DFT results

[DFT (LDA)] CsAgHfF6 (space group P312) (remark: without LO-TO splitting): highest Γ-point phonon frequency = 597 cm^-1
[DFT-PBEsol] Ca4Cu (space group Pm-3m) (remark: without LO-TO splitting): highest Γ-point phonon frequency = 217 cm^-1
[MEAM (force field)] WNi4 (space group I4/m), -1.2% uniaxial strain along [110] (remark: without LO-TO splitting): highest Γ-point phonon frequency = 311 cm^-1
[DFT-PBEsol] Ag2CaSnCl6 (space group R3), in the Ag2PbSnCl6 lattice (remark: without LO-TO splitting): highest Γ-point phonon frequency = 220 cm^-1
[MACE-MPA-0 (machine-learned potential)] MgRhCu2 (space group I4/mmm) (remark: doubtful: it relaxed to a cell whose proportions differ from the given one's by over 8%; without LO-TO splitting): highest Γ-point phonon frequency = 294 cm^-1
[DFT-r2SCAN] Rb2CaMgBi2 (space group P-4m2) (remark: without LO-TO splitting): highest Γ-point phonon frequency = 207 cm^-1
[DFT-HSE06] NaFeO3 (space group R-3) (remark: without LO-TO splitting): highest Γ-point phonon frequency = 672 cm^-1
[DFT-r2SCAN] copper aluminum diselenide (space group P4_2/m), (001)-plane biaxial strain: +2.25% (remark: without LO-TO splitting): highest Γ-point phonon frequency = 435 cm^-1